Computed values

the study of adsorption in HSE06 (starting from r2SCAN+rVV10's structures) run on Mg2HfS4 (Cmmm), (010) surface, slab: large finished: adsorption energy of CO by HSE06 = -0.50 eV
the study of adsorption in HSE06 (starting from r2SCAN's structures) run on Sr2LaCuNi2Mo2O12 (001) (P21) finished: adsorption energy of CO by HSE06 = -0.96 eV, adsorption energy of H2O by HSE06 = -0.97 eV, adsorption energy of CO less that of H2O by HSE06 = 0.01 eV
the study of adsorption in HSE06 (starting from r2SCAN+rVV10's structures) run on beryllium telluride (BeTe) (F-43m), (110) face, slab: large finished: adsorption energy of CO by HSE06 = -0.71 eV
the study of adsorption in HSE06 (starting from r2SCAN's structures) run on ZnAlCrS4 (110) (Imma), slab: large finished: adsorption energy of CO by HSE06 = -0.67 eV